Simulation summary

crystal	space group	system	theory	computed band gap [eV]
Ta2MnFe	Fm-3m	-	r2SCAN+rVV10	0.00
LaPdPb(10-10) surface	P-62m	slab thickness = 13.4 Å	hybrid DFT (HSE06)	0.00